Calculated properties

crystal, space group, method, result, experiment
K2PtCl6-type Cl6Rb2Ti, -, HSEsol, energy of formation -2.00 eV/atom, formation enthalpy -1767 kJ/mol
copper sulfide (CuS), F-43m, r2SCAN, calculated band gap 0.00 eV, -
WRe intermetallic, Pm-3m, PBE, density 19.72 g/cm³; energy above competing phases 95 meV/atom; cohesive energy 8.02 eV/atom; states at Fermi level 0.88 per eV per atom, -
NiTa2SeS4, Cmcm, r2SCAN+rVV10, energy of formation -1.02 eV/atom, -